When tetragonal Sr2InO3Cl (No. 129) (in the unit cell of Ba2InO3Cl) is calculated with DFT (r2SCAN), the average nearest-neighbor distance is 2.350 Å and the avg. 1NN shell distance (Sr site) is 2.564 Å.